r2SCAN+rVV10 gives a shorted capacitor of polar (Pca21) Hf0.5Zr0.5O2 (001) between ZrN(001) electrodes (8 cation planes thick, ordered alloy, rock-salt ZrN strained to fit the film, abrupt single-domain model, polarization counted from cubic fluorite, at the interface that the polarization points away from) (remark: not checked against measurements; the film reconstructed here) an areal density of contacts from the film's Hf to the electrode's Zr of 9.5 per nm², a shortest length of contacts from the film's Hf to the electrode's Zr of 3.44 Å and a mean length of contacts from the film's Hf to the electrode's Zr of 3.61 Å.